DFT results

## TaGaAs (No. 129)
GGA-PBEsol results
G-modulus: 90 GPa
Young's modulus: 227 GPa

## lanthanum niobate (No. 141)
r²SCAN results
G-modulus: 35 GPa
Young's modulus: 96 GPa

## NaAu5 (No. 191)
r²SCAN results
G-modulus: 31 GPa
Young's modulus: 84 GPa

## ZnIn2SnO6 (No. 146)
r²SCAN results
G-modulus: 71 GPa
Young's modulus: 188 GPa

## CoGa5O9 (No. 2)
r²SCAN results
G-modulus: 85 GPa
Young's modulus: 220 GPa

## Ba2Sc12Pd10CuSb12S2 (No. 115)
r²SCAN results
G-modulus: 42 GPa
Young's modulus: 108 GPa

## Ba4P2S (No. 9)
r2SCAN+rVV10 results
G-modulus: 22 GPa
Young's modulus: 54 GPa

## Ca4Cd2As2Te3 (No. 164)
r2SCAN+rVV10 results
G-modulus: 30 GPa
Young's modulus: 75 GPa

## platinum digermanide (No. 225)
r²SCAN results
G-modulus: 12 GPa
Young's modulus: 34 GPa

## CuVMo3S8 (No. 160)
r²SCAN results
G-modulus: 38 GPa
Young's modulus: 100 GPa

## Co10Ge3Si7 (P21)
r²SCAN results
G-modulus: 115 GPa
Young's modulus: 293 GPa

## LaRuGe (No. 129)
r²SCAN results
G-modulus: 37 GPa
Young's modulus: 94 GPa

## lanthanum disilicide (No. 191)
r²SCAN results
G-modulus: 23 GPa
Young's modulus: 64 GPa

## AlTi3O8 (No. 2)
r2SCAN+U results
G-modulus: 59 GPa
Young's modulus: 160 GPa

## Hf15SnGe16 (Cm)
r²SCAN results
G-modulus: 50 GPa
Young's modulus: 133 GPa

## Fe2P-type Pt2Ge
r²SCAN results
G-modulus: 34 GPa
Young's modulus: 97 GPa

## BeGaAsTe (Pmn21)
r2SCAN+rVV10 results
G-modulus: 45 GPa
Young's modulus: 110 GPa

## Zn2Si5O12 (No. 5)
r²SCAN results
G-modulus: 30 GPa
Young's modulus: 74 GPa

## Th2O2Se (No. 164)
r²SCAN results
G-modulus: 65 GPa
Young's modulus: 167 GPa

## W9S17 (No. 12)
r2SCAN+rVV10 results
G-modulus: 39 GPa
Young's modulus: 97 GPa

## copper pyrovanadate (No. 2)
r2SCAN+U results
G-modulus: 40 GPa
Young's modulus: 103 GPa

## CuGeO3 (P42/nmc)
r2SCAN+U+rVV10 results
G-modulus: 45 GPa
Young's modulus: 117 GPa

## Sc2PtIn (No. 225)
r²SCAN results
G-modulus: 31 GPa
Young's modulus: 85 GPa

## In2SeS2 (I41/amd)
r²SCAN results
G-modulus: 23 GPa
Young's modulus: 60 GPa